Q: What does GGA-PBEsol give for the (10-10) face of Sn3PdLa3Ge2 (P-62m) (6.6 Å film)?
A: The workfunction is 2.58 eV.